Computed values

DFT (r2SCAN) run on orthorhombic CsHO(100) (Pnma), 11.0-Å-thick slab finished: electron affinity = 0.4 eV
DFT (LDA) run on tetragonal Zn5Ag4Pd (P4/mmm) (remark: doubtful: it includes the strain energy of another functional's geometry) finished: formation energy = -0.1 eV per atom
DFT (r2SCAN) run on monoclinic Pb5S2SeTe2(010) (C2/m), 6.5-Å-thick slab finished: surface energy = 0.5 J/m²
hybrid DFT (HSE06) run on triclinic HgCd6Te7 (P1), Bi_Te (site 1 of 7), 1 out of 14 finished: calculated widest gap near the Fermi level = 0.758 eV, calculated gap between filled and empty levels = 0.000 eV